Calculated properties

A Ge-for-In substitution in Al<sub>4</sub>InAu<sub>3</sub>Ca<sub>2</sub> (space group P-4m2) (1 out of 4) was studied in PET-OMAD-S (machine-learned potential), where its substitution energy equals -0.19 eV. A Ga-for-Ti substitution in TiSi<sub>2</sub>C<sub>3</sub> (space group P3m1) (1 out of 9) was studied in MACE-MPA-0 (machine-learned potential), where its substitution energy equals 1.24 eV. Within PET-OMat-S+D3(BJ) (machine-learned potential), an In-for-Zn substitution in Ir<sub>2</sub>ZnTe<sub>4</sub> (space group I4<sub>1</sub>/amd) (1 out of 4) is found to have a substitution energy of 0.35 eV. A Bi-for-Te substitution in AlGaTeS (space group P3m1) (1 out of 9) was studied in BEEF-vdW, where its substitution energy equals 1.40 eV. An Ag-for-Pd substitution in Zn<sub>2</sub>PdMg<sub>5</sub> (space group Fmmm) (1 out of 4) was studied in HSE06, where its substitution energy equals 1.23 eV. Within PBEsol, an In-for-Mg substitution in AlRh<sub>2</sub>Mg (space group P4/mmm) (1 out of 8) is found to have a substitution energy of -0.22 eV. A Te-for-In substitution in B1 InP (1 out of 27) was studied in PBEsol, where its substitution energy equals 0.45 eV. Within r2SCAN+D3(BJ), Sb substituting for Hf in Hf2TiSe4Te2 (space group C2/m) (1 in 6) is found to have a substitution energy of 3.75 eV. Within r2SCAN+rVV10+SOC, a S-for-Se substitution (site 2 of 4) in Cd<sub>5</sub>PbSe<sub>6</sub> (space group R3) (1 out of 24) (remark: doubtful: it includes the strain energy of another functional's geometry) is found to have a substitution energy of -0.09 eV. A Cd-for-Al substitution in AlGaPtSc (space group Cmc2<sub>1</sub>) (1 out of 8) was studied in r2SCAN, where its substitution energy equals 1.25 eV. Within r2SCAN+rVV10, Pb substituting for Sn (next to 4 Ge) in Sn2Ge9Si (space group Cm) (1 in 4) is found to have a substitution energy of 0.65 eV. A S-for-O substitution (site 7 of 8) in TiHfGe<sub>2</sub>O<sub>8</sub> (space group Pm) (1 out of 32) was studied in r2SCAN+rVV10 (remark: doubtful: the cells may differ in a second way, such as a distortion that only some of them made, so their differences needn't come from the stated change), where its substitution energy equals 3.10 eV. Within PBEsol, a Ni-for-Li substitution in layered NbLiO<sub>2</sub> (1 out of 8) is found to have a substitution energy of 4.89 eV. Hg substituting for Cd in Cd2SnBr6 (space group C2/m) (1 in 8) was studied in PET-OMat-S+D3(BJ) (machine-learned potential), where its substitution energy equals 1.33 eV. Within PBEsol, a Li-for-Ga substitution in chalcopyrite GaCuS<sub>2</sub> (1 out of 8) is found to have a substitution energy of 0.25 eV. An Al-for-Zn substitution in ZnAuGe (space group F-43m) (1 out of 8) was studied in PET-OMat-S (machine-learned potential), where its substitution energy equals -0.29 eV.